r2SCAN+rVV10 run on wurtzite Al0.83Sc0.17N with compensating vacancies on 2.08% of the cation sites and compensating vacancies on 2.08% of the N sites, stress-free, one quasi-random Al39Sc8N47 cell, lowest unconstrained path found for polarization reversal in 48 formula units (remark: not checked against measurements) finished: switching barrier = 65.3 meV per formula unit
r2SCAN + one-dimensional multiphonon theory with HSE06 coupling run on m-zirconium(IV) oxide, Ge_Zr defect, total magnetic moment 0 μB for q = 0 and 1 μB for q = -1 (remark: one charge is never the lowest (negative U); the host also self-traps holes; other routes probably dominate; such values missed their lab check badly, and real capture can be far faster) finished: direct multiphonon capture cross-section at 300 K (hole capture at charge -1) = 1.7e-21 cm²
a collision-limit estimate on r2SCAN-D4//PBE0-D3(BJ) run on gas-phase reaction Zr(MeCp)2Me(OMe) → Zr(MeCp)Me(OMe) + MeCp (remark: not checked against measurements) finished: log10 of an upper bound on the high-pressure rate constant in s⁻¹ (200 °C) = -17.8, log10 of an upper bound on the high-pressure rate constant in s⁻¹ (300 °C) = -10.9, log10 of an upper bound on the high-pressure rate constant in s⁻¹ (400 °C) = -6.1
r2SCAN+rVV10//rev-vdW-DF2 run on AlH(N(CH₃)₃) on Mo(110) (remark: the same calculation in rev-vdW-DF2 missed its lab check) finished: formation energy (against Al(s), CH4(g), NH3(g) and H2(g)) = 0.22 eV
r2SCAN-D4//ωB97X-D3(BJ) run on the gas-phase dissociative electron attachment e⁻ + Nb(NtBu)Br2 → Nb(NtBu)Br⁻ + Br (remark: not checked against measurements) finished: thermochemical threshold energy at 0 K = 2.87 eV
r2SCAN+rVV10//rev-vdW-DF2 run on reaction Ti(N(CH3)2)2Cl* + AlH(CH3)2Cl* → TiH(N(CH3)2)2Cl* + Al(CH3)2Cl* on Al-terminated Al3Ti(110) (remark: this method puts whole depositions too far uphill; an adsorbate has partly split) finished: reaction energy (each species adsorbed separately) = 0.00 eV
r²SCAN run on wurtzite gallium mononitride, Hᵢ-In_Ga pair, charge +1, Cs symmetry, local vibrational mode: the highest of 6, mainly a stretch of N-H finished: share of the mode's kinetic energy (on the defect's H) = 0.93, share of the mode's kinetic energy (on an N 1.03 Å from the defect's H) = 0.07, angle of the motion from the c axis (for the defect's H) = 72 degrees
r²SCAN run on alpha-aluminium trifluoride, C_F defect finished: Bader charge of the C atom (defect charge -3) = -3.01 e